Compound; System; Method; Remark; BE(Ir 4f7/2) relative to the Fermi edge with single-line experimental calibration [eV]; Ir 4f7/2 core-level shift with respect to the substrate line [eV]
(111) surface of iridium with 25% of its fcc hollows occupied by oxygen in a 2×2 superstructure; "surface Ir atom (bonded to O and 9 Ir, and to Cl of the adsorbate; 1.1 Å below the adsorbate-free surface's top heavy atom) beside intact adsorbed MoOCl4, coverage 0.98 × 10¹⁴ cm⁻²"; RPBE ΔSCF on r2SCAN+rVV10 geometries; "its lab check passed, but had no case like this; at best metastable, as a reacted form is lower"; 60.94; 0.13